First-principles data

crystal, system, functional, remark, lower principal in-plane strain from the bulk's lattice (positive if tensile) [%], higher principal in-plane strain from the bulk's lattice (positive if tensile) [%], energy gained by relaxing the in-plane lattice [meV per cation]
a free-standing (111) film of 5 cation layers cut from rhombohedral (R3) HfO2, "indexed on a 5.1 × 5.1 × 5.1 Å cell, in-plane lattice relaxed, with areas as cut, bare, faces named by its polarization as cut", r²SCAN+rVV10, "not checked against measurements; the film left that phase as it relaxed, and what it became depends on the search", -1.35, 1.03, 5.9